DFT results

Ba2YTaO6 [Fm-3m], (110) surface, 12.0 Å film / MACE-MPA-0+D3(BJ) (machine-learned potential) / E_surf: 1.58 J/m^2
(100) Co2 Hf1 Si2 surface [I4/mmm], 3.7 Å film / r2SCAN / E_surf: 2.57 J/m^2
(100) Cd1 S3 Zn2 surface [I-4m2], 7.9 Å film / PBEsol+D3(BJ) (remark: doubtful: it includes the strain energy of another functional's geometry) / E_surf: 0.79 J/m^2
CdO [F-43m], (110) surface, 3.6 Å film / SevenNet-l3i5 (machine-learned potential) / E_surf: 0.62 J/m^2; vs measured: CdO (Fm-3m): mean surface energy = 0.5 J/m² (rough surface enthalpy from heat of dissolution of powder, heat of solution calorimetry)
(11-20) Mo1 Ru1 surface [P-6m2], 6.9 Å film / PBE / E_surf: 2.67 J/m^2
(010) Ni1 Pt1 Si2 surface [Pmn2_1], 5.4 Å film / MACE-MPA-0 (machine-learned potential) / E_surf: 1.64 J/m^2
(100) C1 Cs1 N1 O1 surface [Pnma], 7.8 Å film / PBEsol / E_surf: 0.09 J/m^2
(010) Ge2 N4 Si1 surface [P2_1/m], 7.6 Å film / PBE / E_surf: 2.13 J/m^2
(001) scheelite-type LuVO4 surface [I4_1/a], 11.0 Å film / PBE (remark: doubtful: it includes the strain energy of another functional's geometry) / E_surf: 0.57 J/m^2
Ti2CN [P4/mmm], (110) surface, 4.3 Å film / LDA (remark: doubtful: it includes the strain energy of another functional's geometry) / E_surf: 2.12 J/m^2
(110) Ag1 Al1 Ni1 surface [I4mm], 4.2 Å film / PBE / E_surf: 1.19 J/m^2
(001) gamma-TaNO surface, 6.4 Å film / PBEsol / E_surf: 1.27 J/m^2